Calculated properties

Within r2SCAN, a Zn atom (bonded to 5 O; 3.54 Å from the defect) at an O vacancy holding two H (charge 0; as two H on metals; the missing O was bonded to 2 Ga and 2 Zn; nearest metals Ga at 1.8 Å, Zn at 2.1 Å, Ga at 2.7 Å, Zn at 2.7 Å and Zn at 3.6 Å) in amorphous InGaZnO4 with a low mass density of 5.24 g cm⁻³ (remark: not checked against measurements; a learned potential made the glass; includes a lasting rearrangement of the glass; with the core hole its sign may differ) is found to have an initial-state Zn 1s binding energy relative to the average for zinc in the defect-free film of -0.45 eV and a Zn 1s binding energy shift in the initial-state approximation, relative to the same atom without the defect of -0.12 eV.